Simulation summary

DFT (r2SCAN) gives ScTi3Mo2C6 (R-3m) a phonon-limited resistivity at 300 K along the best direction in r2SCAN of 87.04 μΩ cm, a ratio of the highest to the lowest resistivity by direction in r2SCAN of 2.51, a phonon-limited resistivity at 77 K by Ziman's formula in r2SCAN of 8.08 μΩ cm, a rise of the phonon-limited resistivity with temperature at 300 K in r2SCAN of 0.468 % per K, a Drude lifetime of the electrons at 300 K in r2SCAN of 5.9 fs and a plasma energy in r2SCAN of 2.77 eV.

DFT (r2SCAN) gives Ti3Sb (Pm-3n) a root-mean-square Fermi velocity of 3.18 10⁵ m/s, a plasma frequency along a of 2.90 eV, a plasma frequency along b of 2.90 eV and a plasma frequency along c of 2.90 eV.

DFT (r2SCAN) predicts that Pa3Ge2 (P4/mbm) has a density of 12.21 g/cm³, an energy above competing phases of 56 meV/atom, a cohesive energy of 5.83 eV/atom and a states at Fermi level of 1.80 per eV per atom.

Experimentally, SiO2 (amorphous) has an electronic permittivity of 2.25. HSE06, on the structure from r²SCAN predicts that SiO2 (silicon dioxide) (C2/m, #12) has an electronic permittivity in HSE06 of 2.36.

DFT (PBEsol) gives ScTiV2 (Fm-3m) a theoretical band gap of 0.00 eV.

As measured, HgPd (P4/mmm) has a density of 15.09 g/cm³ (potarite, tetragonal, from X-ray cell). DFT (r2SCAN) gives potarite (HgPd) a density of 14.55 g/cm³, an energy above competing phases of -23 meV/atom, a cohesive energy of 2.50 eV/atom and a states at Fermi level of 0.25 per eV per atom.

DFT (r2SCAN) gives Hf2PbBaGe3O12 (P212121, #19) (temperature: 300) a share of the heat-carrying phonons' scattering that is by four-phonon collisions at 300 K by the Boltzmann equation in r2SCAN of 19.4 % and a free path beyond which half of the heat is carried at 300 K by the Boltzmann equation in r2SCAN of 10.6 nm.

DFT (r2SCAN) predicts that ordered In0.5Ga1.5O3 (Cm, #8) (remark: without LO-TO splitting) has a highest zone-center phonon of 769 cm⁻¹.

ensemble Monte Carlo (on r²SCAN's valleys corrected by HSE06) predicts that Cd5P2I4 (P31m, #157) (bands: hse06, direction: fastest, kelvin: 300, field: 100, length: 50) has a mean velocity of electrons over their first 50 nm at 100 kV/cm of 2.17 10⁷ cm/s and an electron mobility along the field by Monte Carlo of 320 cm²/(V s).

DFT (r2SCAN) predicts that Bi2Li2O5 (C2/m, #12) (remark: only rough, in a semimetal) has a ratio of the second-greatest to the greatest of the three principal plasma energies of 0.33.

DFT (r2SCAN) gives a (10-10)-oriented AlTi4C3 surface (P63/mmc, #194) a surface energy of 2.15 J/m².

hybrid DFT (HSE06) gives TlCuHfS3 (Cmcm) a theoretical least direct gap of 1.77 eV.

As measured, PbO2 (plattnerite (tetragonal), P42/mnm) has a density of 9.4 g/cm³. hybrid DFT (HSE06) gives fluorite-type lead(IV) oxide a density of 10.86 g/cm³.

DFT (r2SCAN) predicts that Zn3CdMg2Sr3Sb6 (P2/m, #10) has a theoretical least direct gap of 0.70 eV.

G0W0@r²SCAN, before the exciton gives Ti4Hg3SrO12 (Im-3, #204) a theoretical band gap by G0W0, before the exciton of 3.21 eV.

r²SCAN+rVV10 predicts that Ba4Zn4Sn19 (I-43m) (temperature: 300) has a share of the heat-carrying phonons' scattering that is by four-phonon collisions at 300 K by the Boltzmann equation in r2SCAN of 20.0 %.